Calculated properties

With MS0, we obtain for Ca3PN3 in P4/mmm, no. 123 a density of states N(E) averaged over approximately EF ± 0.2 eV of 0.365 states/eV per atom.
Calculations on LiZrRhSi in F-43m with DFT-PBEsol yield a bulk modulus K of 157 GPa.
With DFT-PBEsol, we obtain for PtTeO4 in I-4, no. 82 a bulk modulus K of 36 GPa.
Calculations on double perovskite LiLa2NbO6 (+0.5% (001) biaxial strain) with DFT-PBEsol yield a lowest q = 0 optical phonon frequency ν_opt (minus sign if imaginary) of 66.06 cm^-1, an average high-frequency dielectric constant of 5.015 and a long-wavelength index of refraction (isotropic average) of 2.240.